DFT results

PBE predicts that a (110) film of Pd (about 8 Å thick, with Cu for the outermost Pd) has a work function φ of 4.8 eV.